{"formula": "P42/nmc tetragonal ZrO2 containing 6.25% magnesium and 12.5% tantalum on the metal sites", "case": "zero stress, one Zr26Ta4Mg2O64 special quasirandom structure (SQS)", "xc": "r2SCAN+rVV10", "Ta effective coordination number": 6.1, "mean bond distance of Ta to its bonded neighbours [Å]": 2.018, "Zr effective coordination number": 6.5, "mean bond distance of Zr to its bonded neighbours [Å]": 2.142, "Mg effective coordination number": 4.9, "mean bond distance of Mg to its bonded neighbours [Å]": 2.068}